* ordered Ge0.5Si2.5N4 [R-3m], biaxial ε∥ = +1.5%, (0001) plane: PBEsol total (electronic + ionic) dielectric constant 13.8
* KMn2As2 [I4/mmm]: MACE-MPA-0 (machine-learned potential) (remark: not the ground state) bulk modulus K 31 GPa
* Ba2HfZrO6 [P4/mmm], ε = +2.25% along [001], all other strain components zero: PBEsol lowest optical phonon frequency at Γ (imaginary shown as negative) 80.23 cm-1, ⟨ε∞⟩ 4.835
* Li7TaO6 [R3], +1.5% [0001] uniaxial strain: HSE06@PBE theoretical lowest direct band-gap energy E_dir 6.748 eV
* Pt2GeSi [Pmc21], +1.2% uniaxial strain along [001]: PBE theoretical energy gap 0.00 eV
* MgSnO2 [P4mm]: PBE+D3(BJ) volume 17.1 A^3/atom
* AsF5 [I4/m], +1.6% biaxial strain in the (001) plane, other dimensions held: PBE0@PBE theoretical lowest direct band-gap energy E_dir 6.965 eV
* ordered Ta0.5Nb0.5N [P-6], +3% [0001] uniaxial strain: PET-OMAD-S (machine-learned potential) total energy per atom referenced to zero strain 15.65 meV per atom, applied uniaxial stress (σ > 0 for tension) 14.73 GPa
* HfNbN2 [P-6m2]: SCAN volume 11.1 A^3/atom
* InAl2P2As [P3m1], +1.12% [1-100]/[11-20] shear strain: SevenNet-l3i5 (machine-learned potential) total energy per atom referenced to zero strain 0.326 meV per atom, τ_shear 0.399 GPa
* WMo3Se3Te5 [P3m1]: r2SCAN+rVV10 (remark: doubtful: it includes the strain energy of another functional's geometry) formation enthalpy -0.38 eV/atom
* CoNiSi4 [C2/m]: PBEsol volume 12.6 A^3/atom
* YSc2N3 [P-3m1], +1.6% uniaxial strain along [1-100]: PBEsol total energy per atom referenced to zero strain 3.120 meV per atom, applied uniaxial stress (σ > 0 for tension) 5.281 GPa
* CdBeSSe [P3m1]: PBE+D3(BJ) lowest optical phonon frequency at Γ (imaginary shown as negative) 68.16 cm-1
* CdCoTe2 [R3m]: PBEsol (remark: not the ground state) formation enthalpy 0.03 eV/atom
* TiZn [Pm-3m], using the MnZn cell parameters: PBEsol elastic constant C12 231.2 GPa, elastic constant C44 164.6 GPa
* ordered Sn0.5Ge0.5 [F-43m]: PBEsol volume 28.6 A^3/atom
* PbHgSSe [Pmm2]: PBE+D3 volume 26.0 A^3/atom
* Al7P6As [R3m]: PET-MAD-S 1.6 (machine-learned potential) bulk modulus K 78 GPa
* PtNi3Cu2Al4 [P3m1]: PET-OMat-S (machine-learned potential) isotropic shear modulus μ (Hill approximation) 44.96 GPa, VRH-averaged elastic modulus E 121.7 GPa, elastic constant C11 200.6 GPa, elastic constant C12 123.4 GPa, elastic constant C13 83.92 GPa, elastic constant C33 263.3 GPa
* MgV2O6 [Fm-3m]: r2SCAN formation enthalpy -2.32 eV/atom; vs measured: MgV2O6 (C2/m): formation enthalpy = -2202 kJ/mol (298 K)
* MgZn4S3Se2 [R3m], -1.2% [1-100] uniaxial strain: PBE electron effective mass 0.15 m₀
* Ba2Sn2Se3Te3 [Cm]: PBEsol volume 33.5 A^3/atom
* PtRuGeSi [Pmc21]: PBE formation enthalpy -0.51 eV/atom